Simulation summary

Formula; Symmetry; System; Method; Remark; Result
C2H6KN4O4P; Fdd2; -; r2SCAN+rVV10 and r2SCAN; signs depend on the cell's orientation; "piezoelectric coefficient d15 -5.7 pC/N; piezoelectric coefficient d24 -6.5 pC/N; piezoelectric coefficient d31 2.7 pC/N; piezoelectric coefficient d32 -0.4 pC/N; piezoelectric coefficient d33 -4.4 pC/N"
monoclinic BeCdSe2; Cm; n-type conduction; r2SCAN with spin–orbit coupling; -; "largest ratio of power factor to scattering time at room temperature 1.7 ×10¹⁰ W/(m K² s); largest ratio of power factor to scattering time at 600 K 4.6 ×10¹⁰ W/(m K² s); largest ratio of power factor to scattering time at 900 K 8.2 ×10¹⁰ W/(m K² s)"
trigonal Ca2H3Br; P-3m1; -; DFT-r2SCAN; -; static relative permittivity 13
tetragonal BiSr4NTe; I4mm; n-type conduction; r2SCAN with spin–orbit coupling; The undoped crystal's own electrons and holes change the coefficient by 10 μV/K or more up to 10¹⁸ per cm³ at 900 K, and the second set's often at heavier doping and lower temperature too. Those values hang on the gap, and on giving electrons and holes the same relaxation time. r2SCAN usually makes a gap too narrow. HSE06 gives these bands a gap of 0.94 eV; "Seebeck coefficient at 900 K and a carrier concentration of 1e+18 cm⁻³ -396 uV/K; Seebeck coefficient at 900 K and a carrier concentration of 1e+19 cm⁻³ -322 uV/K; Seebeck coefficient at 900 K and a carrier concentration of 1e+20 cm⁻³ -149 uV/K"